DFT results

PdTiTe4 (P-3m1) was studied in r2SCAN (remark: doubtful), where its Drude plasma energy (mean over directions) equals 2.251 eV, its Drude plasma energy (in the basal plane) equals 2.343 eV and its Drude plasma energy (along c) equals 2.053 eV.
Co4AlTa (F-43m) was studied in PBEsol+DMFT, where its largest lasting moment of a d shell in the paramagnet equals 0.232 μB, its largest instantaneous moment of a d shell equals 1.452 μB and its mass enhancement of the quasiparticles equals 1.444.
Mg4TaNbN6 (Cm) (+1.6% biaxial strain in the (100) plane) was studied in r2SCANh, where its calculated band gap equals 3.90 eV.
Within SevenNet-l3i5 (machine-learned potential), Sc6O (P-31m) (-3% strain applied along the [0001] axis) (remark: without LO-TO splitting) is found to have a highest zone-center phonon frequency of 443 cm-1.